First-principles data

Q: What does r²SCAN+U give for the strontium bismuth cobalt oxide Sr₂BiCoO₆ (P1̄)?
A: The enthalpy of formation is -2.01 eV/atom.

Q: What does r2SCAN give for the sodium lithium zinc sulfide NaLiZnS₂ (Amm2)?
A: The enthalpy of formation is -1.22 eV/atom.